Computed values

We ran DFT-r2SCAN on CaCu4Cd [F-43m] (remark: without LO-TO splitting) and found that its highest phonon wavenumber at q = 0 (without LO–TO splitting) is 247 cm^-1. When MoV5N6 [#189] is calculated with PET-OMat-S (machine-learned potential) (remark: without LO-TO splitting), the highest phonon wavenumber at q = 0 (without LO–TO splitting) is 673 cm^-1.